Simulation summary

At the r2SCAN+rVV10 level, MnMg<sub>2</sub>Br<sub>6</sub> in P-31m shows a bulk modulus of 22 GPa.
At the rVV10 level, platinum-site aluminum (AlPt) in PtSnNbS<sub>6</sub> in P3m1 (1 in 4) shows a substitutional energy of -1.24 eV.